Calculated properties

With ωB97M-V//r²SCAN+rVV10, we obtain for ZrCl4 adsorbed on bare α-Al2O3(1-102) (coverage 0.82 per nm², intact) (remark: not checked against measurements) an adsorption energy (negative if bound) of -3.83 eV.
With r²SCAN, we obtain for O_i defect in amorphous In-Ga-Zn oxide, cation ratio In:Ga:Zn = 4:1:1 (charge 0, as a peroxide ion, with O bonded to Ga at 2.00 Å, In at 2.26 Å, Zn at 2.30 Å, and O bonded to Zn at 1.99 Å, Ga at 2.03 Å, In at 2.28 Å) (remark: a learned potential made the glass) a O-O bond length of 1.523 Å, a highest harmonic wavenumber of the defect's atoms, with the host held of 819 cm-1 and a mean Bader charge of that O of -0.73 e.
With transition-state theory on r²SCAN+rVV10 with RPBE's prefactor, we obtain for a single Ni adatom at a step along the close-packed direction of Ni(100) (remark: this method missed its lab check on barriers) a rate per path of descending the step by a hop (25 °C) of 1.4e-08 s⁻¹, a rate per path of descending the step by a hop (100 °C) of 0.00018 s⁻¹, a rate per path of descending the step by a hop (250 °C) of 8.5 s⁻¹ and a rate per path of descending the step by a hop (400 °C) of 3400 s⁻¹.
With r²SCAN on r²SCAN+rVV10 geometries, we obtain for a substrate-free ZrO2 film 6 cation layers thick, cut parallel to the (-111) plane of the monoclinic P21/c crystal (bare, 1 Y_Zr + 1 H_i per 44 Å² cell, dopants in the second cation layer) (remark: the same calculation in r2SCAN+rVV10 missed its lab check) a segregation energy from the film's middle (negative if favorable) of 0.029 eV per Y.
With r²SCAN+rVV10, we obtain for the reaction AlCH3(g) + H* → AlH(CH3)* (insertion in a surface bond) at a surface Al atom on hydrogen-terminated AlN(0001) surface (three-quarters of the surface atoms H-terminated, A = 1.00 nm² per cell) (remark: not checked against measurements) an activation barrier (from the adsorbed state) of 1.44 eV, a transition-state energy (relative to the separated reactants) of -1.88 eV and a reverse barrier of 1.12 eV.
Calculations on Cl-substituted cubic SrTiO3 (Pm-3m) ([Cl] = 1.0×10²¹ cm⁻³, 2.08% of O sites) (periodic charge-neutral doping, pristine r2SCAN lattice constants, SOC not included) with HSE06 on r²SCAN geometries (remark: not checked against measurements; forms that distort the whole host were lower) yield a shift on doping of the lowest level into which the valence band edge splits of -0.082 eV, a spectral weight of the lowest level into which the valence band edge splits of 62 %, a shift on doping of the second-lowest level into which the valence band edge splits of 0.002 eV and a spectral weight of the second-lowest level into which the valence band edge splits of 33 %.
Calculations on a Si dangling bond (backed by one Ge, one O and one Si) near the interface of HfO2/SiO2 on Si0.5Ge0.5(001) strained to Si (0.4 Å into the Si0.5Ge0.5 from interface 4, the lower (001) face of Si0.5Ge0.5 against SiO2, total charge 0, reaction: Si• + H2O → Si-OH + H) with RPBE (remark: one path at one site in one model; the released atom ends up bonded, not free; not checked against measurements) yield an energy of the initial state relative to the neutral dangling bond alone and H2O in the gas of -0.72 eV and an energy of the final state relative to the neutral dangling bond alone and H2O in the gas of -0.83 eV.
With r²SCAN+rVV10, we obtain for a 3-atom Ag cluster on bare RuO2(110) (lowest form found, unreacted with the surface) (remark: this method missed its lab check; the slab's magnetism may be an artefact) a binding energy per atom against isolated adatoms (positive if bound) of 0.73 eV, an energy to detach one atom as an isolated adatom of 1.00 eV, an energy per atom relative to the bulk metal of 0.73 eV and a binding energy per atom against free atoms (positive if bound) of 2.44 eV.
Calculations on the gas-phase DEA pathway of Y(NCO)3 with Y(NCO)2⁻ as the ionic fragment and NCO as the neutral fragment with PBE0-D3(BJ)//ωB97X-D3(BJ) (remark: not checked against measurements) yield a thermochemical threshold energy at 0 K of 3.75 eV.
With ωB97M-V/SMD//B3LYP-D4, we obtain for the aqueous cleavage of the Ge-O bond of Ge(OH)F2-OSiH3 (a cluster model of SiGe's oxide) by acid hydrolysis with H3O⁺ (3 further explicit waters, etchant at 1 mol/L, associative path) (remark: this method missed its lab check; probably too high, as the hydronium must stay beside the bond) a Gibbs energy of the third intermediate relative to the separated reactants (adduct, 25 °C) of 33.6 kJ/mol, a Gibbs energy of the fourth transition state relative to the separated reactants (Ge-O breaks, 25 °C) of 50.9 kJ/mol and a Gibbs energy of the product complex relative to the separated reactants (25 °C) of 38.1 kJ/mol.
Calculations on Rh on Fe's site in bcc Fe (Im-3m) with RPBE (remark: this method missed its lab check) yield a change in formation energy at a hydrostatic volume change of -1.5% of 109 meV, a change in formation energy at a hydrostatic volume change of +1.5% of -105 meV, a change in formation energy at -2% biaxial strain in the (110) plane of 179 meV, a change in formation energy at +2% biaxial strain in the (110) plane of -143 meV, a change in formation energy at -1% strain under uniaxial stress along [100] of 22 meV and a change in formation energy at +1% strain under uniaxial stress along [100] of -21 meV.
With r²SCAN, we obtain for an O atom (bonded to 1 In and 2 Ga; 3.84 Å from the defect) at interstitial H (charge -1; as a hydroxyl; nearest metals Ga at 2.4 Å, Ga at 2.6 Å, Ga at 2.6 Å, In at 2.7 Å and In at 3.4 Å) in amorphous In-Ga-O with In:Ga = 1:1 (remark: such values missed their lab check; a learned potential made the glass; metals trap two of the electrons, and in HSE06 such forms are almost never as stable as charge +1) a quadrupole coupling C_Q of ¹⁷O of 4.91 MHz and a field-gradient asymmetry η of 0.43.
Calculations on substitutional bismuth on an tantalum site in a-TaB2 (unweighted average over sites) with RPBE on r²SCAN geometries (remark: not checked against measurements; a learned potential made the glass; some hops differ from the host atom's; sites were chosen for an easy hop of the host's atom) yield a binding energy to a neighbouring Ta vacancy (positive if they attract) of 0.75 eV.
With a collision-limit estimate on CCSD(T)//PBE0-D3(BJ), we obtain for the gas-phase reaction CrI3 → CrI2 + I (remark: not checked against measurements; a large T1 diagnostic; the program warned about an electronic state) a log10 of an upper bound on the high-pressure rate constant in s⁻¹ (200 °C) of -1.5, a log10 of an upper bound on the high-pressure rate constant in s⁻¹ (300 °C) of 1.7 and a log10 of an upper bound on the high-pressure rate constant in s⁻¹ (400 °C) of 3.9.
With RPBE//r²SCAN+rVV10, we obtain for the etch step (*O)3SiF + HCl(g) → (*O)2SiClF + *OH (HCl breaking the Si-O back bond) on amorphous SiO2 with 4.1 F per nm² (at the Si that starts bonded to F at 1.56, O at 1.61, O at 1.62 and O at 1.64 Å, whose 1.64 Å bond breaks, 1.45 nm² cell) (remark: r2SCAN+rVV10 missed its lab check on barriers; one patch of a glass that a learned potential made; one site of one small amorphous model; the surface is metastable, as it has a lower form) an activation barrier (from the adsorbed state) of 1.46 eV, a transition-state energy (relative to the separated reactants) of 1.55 eV, a reverse barrier of 2.25 eV and an overall barrier (largest rise from any state to a later one) of 1.55 eV.
With PBE0-D3(BJ)/SMD//B3LYP-D4, we obtain for the aqueous cleavage of the Si-H bond of Si(SiH3)(OH)2-H (a cluster model of silicon) by HF with H3O⁺ (3 further explicit waters, etchant at 1 mol/L, its parts already together, associative path) (remark: this method missed its lab check; the change with temperature is unreliable) a log10 of the Eyring rate per bond in s⁻¹ (80 °C, 1 mol/L of preassociated etchant) of 2.2.
With ωB97M-V/SMD//B3LYP-D4, we obtain for the first transition state in the aqueous oxidation of the Si-As bond of SiH2(OH)-AsH2 (a cluster model of arsenic-doped silicon) by peracetic acid with HF (3 further explicit waters, etchant at 1 mol/L, its parts already together, multistep oxidation; at this point: Si-O forms and H transfer) a Si-As Wiberg bond order (bond to the leaving group) of 0.87, an intrinsic atomic orbital charge on the central Si of 1.01 e, an intrinsic atomic orbital charge on the leaving As of -0.19 e and a Si-O Wiberg bond order (forming bond) of 0.23.
With G0W0@ωB97X-D3(BJ)//ωB97X-D3(BJ), we obtain for gaseous S(OiPr)2 (name: diisopropoxosulfur) a binding energy of occupied level 1 (counted from the highest, with levels of like energy grouped) of 8.5 eV, a binding energy of occupied level 2 (counted from the highest, with levels of like energy grouped) of 10.7 eV, a binding energy of occupied level 3 (counted from the highest, with levels of like energy grouped) of 10.8 eV, a binding energy of occupied level 4 (counted from the highest, with levels of like energy grouped) of 12.1 eV, a binding energy of occupied level 5 (counted from the highest, with levels of like energy grouped) of 12.1 eV and a binding energy of occupied level 6 (counted from the highest, with levels of like energy grouped) of 12.9 eV.
Calculations on an O atom (bonded to 4 Zn; 3.65 Å from the defect) at an O vacancy holding one H (charge +1; as H on metal; the missing O was bonded to 1 In and 3 Zn; nearest metals In at 1.8 Å, Zn at 2.1 Å, Zn at 2.2 Å, Zn at 2.2 Å and In at 3.3 Å) in amorphous In-Zn-O with In:Zn = 1:3 with r²SCAN (remark: such values missed their lab check; a learned potential made the glass) yield a quadrupole coupling C_Q of ¹⁷O of 1.57 MHz and a field-gradient asymmetry η of 0.48.
Calculations on orthorhombic Pmc2₁ MgZnO2 with F at 1.3×10²¹ cm⁻³ on 3.12% of O sites (ordered alloy, periodic array of neutral dopants, site beside 2 Mg and 2 Zn, at the undoped r2SCAN lattice, site symmetry m, no spin-orbit coupling) with LAK on r²SCAN geometries (remark: not checked against measurements; another form is close in energy, and other methods may prefer it) yield a number of free electrons per dopant of 1.
Calculations on the aqueous cleavage of the Si-N bond of SiF3-N(SiH3)2 (a cluster model of silicon nitride) by HF2⁻ (no further explicit waters, etchant at 1 mol/L, associative path) with LC-ωPBE-D3(BJ)/SMD//B3LYP-D4 (remark: this method missed its lab check; the change with temperature is unreliable; with so few waters the barrier may be far off; ωB97M-V's Si-N barriers are far below those from measured etch rates) yield a log10 of the Eyring rate per bond in s⁻¹ (80 °C, 1 mol/L of etchant) of 5.5.
With r²SCAN+rVV10 on rescaled PBEsol geometries, we obtain for the (5 5 -1) facet of cubic Ir (Fm-3m, no. 225) (unreconstructed (110) vicinal) (remark: not checked against measurements) a surface energy of 3.42 J/m2.
Calculations on a Rh monomer at a close-packed step on Al(100) with GGA-PBEsol (remark: the same calculation in r2SCAN+rVV10 missed its lab check on metal adatoms; the adatom is metastable, as it's lower once it enters or rearranges the surface) yield an adsorption energy at the step's foot, from the free atom (negative if bound) of -7.672 eV.
Calculations on O-site vacancy in amorphous quaternary In–Ga–Zn–O, In:Ga:Zn = 2:1:1 (avg. over sites) with HSE06 (relaxed in HSE06) + transition-state theory with r²SCAN prefactors (remark: a learned potential made the glass; not checked against measurements; leaves out hops that are too fast for the theory, which lowers the mean) yield a log10 of the lowest-barrier hop's rate per second (charge +2, the vacancy moves, at 250 °C) of 6.9 and a log10 of the lowest-barrier hop's rate per second (charge +2, the vacancy moves, at 400 °C) of 8.2.